Computed values

[r2SCAN+SOC] LaYSeS (R3m), (11-20) face, 4.0 Å film: density of electronic states g(E) within roughly 0.2 eV on either side of the Fermi level = 0.905 states/eV per atom
[WC] BaPd2InAl (P4/nmm), (100) face, 9.1 Å film: density of electronic states g(E) within roughly 0.2 eV on either side of the Fermi level = 0.603 states/eV per atom
[r2SCAN meta-GGA] Au3Cu2, (001) film, about 13 Å thick ({111} on the underlying tetragonal axes), with Zn for the outermost Au: density of electronic states g(E) within roughly 0.2 eV on either side of the Fermi level = 0.265 states/eV per atom
[HSE06 hybrid DFT] TaPd (P4/nmm): density of electronic states g(E) within roughly 0.2 eV on either side of the Fermi level = 0.344 states/eV per atom, Fermi velocity averaged over the Fermi surface = 6.424 10⁵ m/s
[HSE06 hybrid DFT] Y4ScCu5 (P4/mmm): density of electronic states g(E) within roughly 0.2 eV on either side of the Fermi level = 0.509 states/eV per atom
[optB88-vdW] Nb3Ge2 (P4/mbm), (100) face, 6.8 Å film: density of electronic states g(E) within roughly 0.2 eV on either side of the Fermi level = 1.050 states/eV per atom
[vdW-DF2] Fe2PtNi (I-4m2), (100) face, 5.5 Å film: density of electronic states g(E) within roughly 0.2 eV on either side of the Fermi level = 1.036 states/eV per atom, spin polarization ratio near the Fermi energy = -66.94 %, maximum site-projected spin moment = 3.015 μB
[DFT-LDA] PdPb2, (100) surface slab, about 14 Å thick, with Ge for the outermost Pb (remark: doubtful): density of electronic states g(E) within roughly 0.2 eV on either side of the Fermi level = 0.631 states/eV per atom